Computed values

[DFT-PBEsol] Mo (space group Im-3m, #229), randomly distributed Ar_Mo substitutional defects, 3.0 per 100 lattice sites: rms displacement u_rms of atoms from their lattice sites = 0.04 Å, ε_max, largest principal strain against the volume-matched perfect crystal, in any cell, ±2 pp = 0.1 %
[DFT (r2SCAN)] NbSi2 (space group P6_222, #180), La in solid solution, rich limits set by the pure elements or spontaneous vacancies, ignoring other compounds (remark: this method missed its lab check): equilibrium activation energy Q for diffusion via Si vacancies in the Nb-rich limit, measured from its lowest-energy site = 1.35 eV, Q (V_Si mechanism, equilibrium, Si-rich, from the most stable site) = 3.71 eV
[LAK ΔSCF on r²SCAN geometries] non-crystalline Ga-Zn oxide of metal composition Ga:Zn = 5:1, Ga atom (with a share of the trapped electrons; neighbours O at 1.90, 1.96 and 1.99 Å; nearest metal Zn at 2.60 Å; 1.54 Å from the defect) at an O vacancy (charge 0; the missing O was bonded to 1 Ga and 2 Zn; nearest metals Ga at 1.5 Å, Zn at 1.6 Å, Zn at 2.5 Å, Ga at 3.2 Å and Ga at 3.5 Å) (remark: not checked against measurements; a learned potential made the glass): Ga 2p XPS binding energy shift vs. the mean over Ga atoms in the defect-free film = -0.66 eV
[PW6B95-D3(BJ)//ωB97X-D3(BJ)] intermediate of the gas-phase ligand exchange NiCp(NO) + AlH3 → NiH(NO) + AlH2Cp, singlet, with both the old and the new bonds (remark: not checked against measurements; spin-contaminated): enthalpy at 298 K with respect to the infinitely separated reactants = -39.8 kJ mol⁻¹